When orthorhombic Ta2Pt3 (Immm, orthorhombic) is calculated with SCAN+rVV10, the density of states within about 0.2 eV of the Fermi level is 0.504 states/eV per atom.
When tetragonal HfTi4MoSi4 (P4/m, tetragonal) (+2.4% axial strain in the [110] direction) is calculated with DFT-LDA, the density of states within about 0.2 eV of the Fermi level is 0.479 states/eV per atom.